Computed values

r2SCAN ΔSCF predicts that an O atom (neighbours Ga at 1.87 Å (which has 4 O), Ga at 1.97 Å (4 O), In at 2.27 Å (5 O), In at 2.47 Å (6 O); 1.48 Å from the defect) at an O vacancy (charge +2; the missing O was bonded to 3 Ga; nearest metals Ga at 1.6 Å, Ga at 2.0 Å, Ga at 2.1 Å, In at 2.9 Å and Ga at 3.6 Å) in a-In-Ga-O (cation ratio In:Ga = 1:5) (remark: not checked against measurements; a learned potential made the glass; without the cell's charged background, about 0.2 eV higher per unit of positive charge) has a core-electron binding energy shift ΔCEBE of O 1s from the O mean in the defect-free film of 0.69 eV.

RPBE//r2SCAN+rVV10 predicts that the reaction OH(surface) + HBr(g) → Br(surface) + H2O(g) on AlN(101̄0) with 4.3 × 10¹⁴ OH cm⁻² replaced by Br, starting from one OH per top Al and one H per top N (lateral cell area of 0.93 nm²) (remark: not checked against measurements; the starting surface has a lower form) has a mean differential reaction energy over the range from zero to this coverage of 0.12 eV and an average reaction energy from 2.2 per nm² to this coverage of 0.24 eV.

GGA-PBEsol gives the band of the Si-N stretch of NH2 bonded to Si (2 modes per cell) at the reacting site before the step N-H* + SiMe3Cl → N-SiMe3* + HCl on β-Si₃N₄(0001) functionalized with NH₂ at 6.0/nm² and NH at 6.0/nm² (lateral cell size 1.5 nm²) (remark: such values missed their lab check in r2SCAN+rVV10) an intensity-weighted mean harmonic frequency of 827 cm^-1.

r2SCAN meta-GGA gives the F_O defect in a-Ga-Zn-O (Ga/Zn = 1/2) (O site, pre-defect bonds 1.83/1.85 Å to Ga and 1.99 Å to Zn, E_F = E_C, vs. ½F₂ and ½O₂) (remark: a learned potential made the glass; not checked against measurements; one site in one model; includes a lasting rearrangement of the glass) a defect formation energy E^f[X^q] for q = +1 of -0.41 eV.

r2SCAN meta-GGA predicts that the Ptᵢ defect in WC (space group P6̄m2) (remark: not checked against measurements; it pushes an atom of C off its site) has a solution energy of Pt relative to bulk Pt of 11.98 eV.

RPBE//r2SCAN+rVV10 predicts that the etch step (*Ge)SiCl3 + *Ge-Cl → *Ge + *Ge + SiCl4(g) (SiCl4 leaving, with a neighbour's Cl; once the site has reacted with 2 Cl2) on Cl-covered Si₀.₅Ge₀.₅(100) surface (2×1, 1 Cl on each dimer atom) (at the Si that starts bonded to Cl at 2.07, Cl at 2.07, Cl at 2.08, Cl at 2.68 and Ge at 2.55 Å, whose 2.55 Å bond breaks, 1.22 nm² cell) (remark: r2SCAN+rVV10 missed its lab check on barriers; includes the strain of a crowded layer; one random arrangement of the alloy) has an activation energy of -0.03 eV and an overall activation barrier including desorption (largest uphill energy difference from any state to a later one) of 0.00 eV.

G0W0@ωB97X-D3(BJ)//ωB97X-D3(BJ) gives gaseous [InF3]2 (name: indium trifluoride dimer) (remark: not checked against measurements) a binding energy of occupied level 2 counted down from the HOMO, degenerate levels counted once of 15.0 eV, a binding energy of occupied level 3 counted down from the HOMO, degenerate levels counted once of 15.3 eV, a binding energy of occupied level 4 counted down from the HOMO, degenerate levels counted once of 15.6 eV, a binding energy of occupied level 5 counted down from the HOMO, degenerate levels counted once of 15.9 eV, a binding energy of occupied level 6 counted down from the HOMO, degenerate levels counted once of 16.0 eV and a binding energy of occupied level 7 counted down from the HOMO, degenerate levels counted once of 16.3 eV.

RPBE//r2SCAN+rVV10 predicts that the reaction HfI4* → HfI4(g) at the added Hf atom (originally bonded to 6 F) on (100) surface of HfF₄ with one extra HfF₄ unit (lateral cell area of 1.52 nm²) (remark: not checked against measurements) has a desorption energy of the etching product of -0.57 eV.

HSE06-D3(BJ)//r2SCAN+rVV10 predicts that the reaction Al(OiPr)* + 2 F* → AlF2(OiPr)(g) at the added Al atom (originally bonded to 5 F) on α-AlF₃ (011̄2) surface with one additional AlF₃ unit on it (lateral cell area of 1.92 nm²) (remark: not checked against measurements) has a desorption energy of the etching product of 3.79 eV.

ωB97M-V//ωB97X-D3(BJ) predicts that an intermediate formed en route from IrCl(CO)₃ and Si₂Cl₆ to Ir(SiCl₃)(CO)₃ and SiCl₄ in the gas phase (on the singlet surface, with no reacting bonds present except the existing Ir–Cl and the new Ir–Si) (remark: not checked against measurements) has a H − H(separated reactants) at 298 K of -133.9 kJ/mol.

B2GP-PLYP-D3(BJ)//ωB97X-D3(BJ) gives the gas-phase dissociative electron attachment e⁻ + Sc(NHMe)3 → Sc(NHMe)2⁻ + NHMe (remark: not checked against measurements) a minimum energy thermochemically required for the reaction at 0 K of 3.40 eV.

HSE06 on r2SCAN geometries predicts that B substituting for N at an undissociated screw dislocation in BN (space group F4̄3m) (b = 1/2⟨110⟩, line direction ⟨110⟩, lowest-energy core structure found, one defect per 10.2 Å of line) (remark: not checked against measurements) has an equilibrium charge state q at the dislocation core for E_F = E_VBM + E_g/2 of 0.00 e, a lowest-formation-energy charge state in the bulk crystal, E_F at midgap of -1 e, a charge transition level ε(+1/0) at the dislocation core, relative to the bulk VBM of 2.14 eV, a charge transition level ε(0/-2) at the dislocation core, relative to the bulk VBM of 4.04 eV, a +2/+1 charge-state transition energy in the bulk crystal, away from the dislocation, referenced to the bulk valence band edge of 0.30 eV and a +1/0 charge-state transition energy in the bulk crystal, away from the dislocation, referenced to the bulk valence band edge of 1.34 eV.